Simulation summary

According to HSE06, Rb4MgMoN4 (I222) has a calculated minimum vertical gap between the valence and conduction bands of 3.04 eV and a calculated band gap in the presence of spin-orbit coupling of 2.84 eV.
At the HSE06 level, WP₁₂O₂₄ (C2/m) shows a calculated minimum vertical gap between the valence and conduction bands of 4.31 eV and a calculated band gap in the presence of spin-orbit coupling of 4.19 eV.